According to EAM (force field), Fe$_2$PtNi$_9$ [P4/mmm] (ε_[100] = -1%, uniaxial) has a strain energy of 0.363 meV/atom and a tension-positive uniaxial stress of -1.013 GPa. According to DFT-PBE, Mg$_2$Zn$_3$O$_5$ [C2/m] (+3% shear, axes [010] and [100]) has a strain energy of 2.878 meV/atom and a τ of 3.092 GPa. At the DFT-PBE level, monoclinic silver telluride (+3% shear, axes [010] and [100]) shows a strain energy of 1.019 meV/atom and a τ of 0.465 GPa. At the WC level, Na$_6$S$_5$O [P3] (ε_[1$\bar{1}$00] = +2%, uniaxial) shows a strain energy of 0.945 meV/atom and a tension-positive uniaxial stress of 0.740 GPa. According to DFT-PBE, MgZnO$_2$ [P3m1] (ε_[0001] = -2%, uniaxial) has a strain energy of 1.376 meV/atom and a tension-positive uniaxial stress of -1.536 GPa. According to SevenNet-0 (machine-learned potential), Co$_3$NiCu [R3m] (ε_[0001] = -1.6%, uniaxial) has a strain energy of 1.955 meV/atom and a tension-positive uniaxial stress of -3.505 GPa. At the DFT-PBE level, Sn$_2$GeSeTe$_2$ [P$\bar{3}$m1] (+2.4% shear, axes [0001] and [1$\bar{1}$00]) shows a strain energy of 2.539 meV/atom and a τ of 1.167 GPa. According to DFT-PBE, niningerite (magnesium sulfide) (under biaxial strain of +3% in the (001) plane, other dimensions fixed) has a strain energy of 16.29 meV/atom and a ⟨σ$_∥$⟩ (tension positive) of 4.499 GPa. At the MACE-MPA-0+D3(BJ) (machine-learned potential) level, Cu$_8$O$_3$S [P$\bar{4}$2m] (ε_[110] = +1%, uniaxial) (remark: doubtful: it relaxed to a cell whose proportions differ from the given one's by over 8%) shows a strain energy of -0.012 meV/atom and a tension-positive uniaxial stress of -0.037 GPa. According to rVV10, Ge$_5$C$_7$ [P3m1] (biaxial ε$_∥$ = -2%, (0001) plane) (remark: doubtful) has a strain energy of 11.79 meV/atom. At the MACE-MPA-0 (machine-learned potential) level, Fe$_3$Ni$_2$ [Fmmm] (biaxial ε$_∥$ = +0.5%, (001) plane) shows a strain energy of 0.517 meV/atom and a ⟨σ$_∥$⟩ (tension positive) of 1.410 GPa. According to PET-MAD-S 1.6+D3(BJ) (machine-learned potential), W$_2$SSe$_3$ [P$\bar{6}$m2] (ε_[11$\bar{2}$0] = -2%, uniaxial) has a strain energy of 5.055 meV/atom and a tension-positive uniaxial stress of -4.089 GPa.